Calculated properties

| Formula | Symmetry | Functional | Result |
|---|---|---|---|
| Nd4Si2O7S3 | I41/amd | r²SCAN | density 5.50 g/cc; formation energy with respect to competing phases -21 meV per atom |
| Ca3Ga2Te2O12 | I4_1/acd | r²SCAN | density 4.76 g/cc; formation energy with respect to competing phases 29 meV per atom; atomization energy per atom 4.81 eV per atom |
| ThRhAsO | P4/nmm | r²SCAN | density 10.47 g/cc; formation energy with respect to competing phases 37 meV per atom; atomization energy per atom 6.45 eV per atom; density of states at the Fermi level 0.44 per eV per atom |
| Nb3V2Ge3C | P6_3/mcm | r2SCAN+rVV10 | density 7.96 g/cc; formation energy with respect to competing phases -33 meV per atom; atomization energy per atom 6.19 eV per atom; density of states at the Fermi level 0.53 per eV per atom |
| Cs2Te2 | Cmce | r2SCAN+rVV10 | density 4.73 g/cc; formation energy with respect to competing phases 35 meV per atom; atomization energy per atom 2.71 eV per atom |
| RbPaO3 | Pm-3m | r2SCAN+rVV10 | density 7.26 g/cc; formation energy with respect to competing phases -160 meV per atom; atomization energy per atom 6.64 eV per atom |
| MgCdBe2S4 | C2221 | r²SCAN | density 3.04 g/cc; formation energy with respect to competing phases 86 meV per atom; atomization energy per atom 3.92 eV per atom |
| CuAu6In2 | P-62m | GGA-PBEsol | density 15.69 g/cc; formation energy with respect to competing phases 61 meV per atom; density of states at the Fermi level 0.25 per eV per atom |